## Al/InGaAs₂(001) contact
r2SCAN with HSE06 band edges results
remark: this method failed a lab check: a barrier's change between two contacts on one III–V crystal; this method failed a lab check: a barrier's change between two nitrides or other such compounds on Si or Ge
ΦBn: -0.134 eV
ΦBp: 0.653 eV

## Pm-3m TmTl(100) on Fm-3m SrO(100)
r2SCAN+rVV10 with HSE06 band edges results
remark: this method failed a lab check: a barrier's change between two metals on one substrate; 4f levels left out
ΦBn: -0.212 eV
ΦBp: 4.99 eV

## Hf(0001) on LaScO3(001) (orthorhombic perovskite structure)
r2SCAN+rVV10 with HSE06 band edges results
ΦBn: 1.46 eV

## Pt(001) on a La₂SiO₅(100) (X1 oxyorthosilicate type) substrate
r2SCAN+rVV10 with HSE06 band edges results
ΦBn: 3.71 eV